Formula  Symmetry  System  Theory  Work function [eV]
Cu5Rh(110) slab  No. 123  11.0 Å thick layer  DFT (r2SCAN)  4.73